First-principles data

Calculations on W-site Ru paired with a neighbouring S vacancy in free-standing ML 2H-WS2 with HSE06 hybrid DFT (remark: not checked against measurements) yield a binding energy Eb (positive = bound) for neutral pair from neutral constituents of 1.69 eV.